{"compound": "amorphous InGaZnO4 of low density (5.24 g/cm³)", "system": "10 non-hydroxyl O atoms (those within 4 Å of the defect) at interstitial H (charge -1; as a hydroxyl; nearest metals Ga at 2.4 Å, Zn at 2.5 Å, Ga at 3.1 Å, Ga at 3.6 Å and Zn at 3.6 Å)", "method": "DFT-r2SCAN", "remark": "not checked against measurements; a learned potential made the glass; it may ionize in a larger cell; metals trap two of the electrons, and in HSE06 such forms are almost never as stable as charge +1; includes a lasting rearrangement of the glass; without the cell's charged background, about 0.2 eV higher per unit of positive charge", "mean initial-state ΔE_B(O 1s) relative to the same atoms with no defect [eV]": -0.26}